Computed values

[hybrid DFT (HSE06)] Ba2Ag3In6(10-10) slab (P-62m, #189), 7.4 Å slab: E_vac − EF = 2.94 eV
[mBEEF] Co2Pt (Pnma): D(E) averaged from about 0.4 eV below to about 0.4 eV above EF = 0.807 states/eV per atom, spin polarization near the Fermi level = -68.04 %, maximum atom-resolved spin moment = 2.066 μB
[DFT (LDA)] RbO2 (C2/c), (010) surface, 6.8 Å film (remark: doubtful: it includes the strain energy of another functional's geometry): surface energy per unit area = 0.33 J/m2
[DFT (r2SCAN)] Na2PdH4 (I4/mmm, #139), neutral O interstitial defect (O(i)), 28-atom supercell, elemental reference states: defect formation energy = -2.61 eV
[DFT (r2SCAN)] Ti2HgBr4 (C2/m, #12): bulk modulus K = 14 GPa
[DFT-PBEsol] FeCoAs4 (P2/m, #10), substitutional Ge impurity at the As site (GeAs) (next to 1 As, 2 Co and 1 Fe), substitution level 1/16: spin polarization near the Fermi level = -7.80 %, total spin moment per cell = 0.568 μB, maximum atom-resolved spin moment = 0.200 μB
[DFT-PBEsol] Ca4BiAsO (Cmcm, #63): orientationally averaged effective hole mass (harmonic average) = 0.220 m0, mixing energy relative to Ca4Bi2O and Ca4As2O in the I4/mmm structure = 17.58 meV per atom
[HSE12] La2Y3 (R-3m, #166): calculated band gap = 0.00 eV